When Nb₈W intermetallic (#139) is calculated with DFT-r2SCAN, the volume-specific absorption cross-section σ_abs/V of a small sphere in H₂O (400–700 nm) is 12 μm²/μm³ and the volume-specific absorption cross-section σ_abs/V of a small sphere in H₂O (700–1350 nm) is 4.7 μm²/μm³.
When Ni₂P₃O₁₀ (#11) is calculated with DFT-HSE06, the size of the largest magnetic moment inside any nickel atomic sphere is 1.80 μB and the size of the largest magnetic moment inside any oxygen atomic sphere is 0.31 μB.
When lithium hexafluorosilicate (Li₂SiF₆) (#150) is calculated with r²SCAN shifted to the HSE06 gap, the n(0) is 1.38, the optical permittivity ε_opt is 1.89, the RI at 589 nm is 1.38, the birefringence in the long-wavelength limit is 0.005, the optical anisotropy Δn (589 nm) is 0.005 and the Abbe value is 160.
When strontium zinc aluminum oxide (Sr₃ZnAl₄O₁₀) (#29) is calculated with DFT-r2SCAN, the formation energy per atom is -3.11 eV atom⁻¹.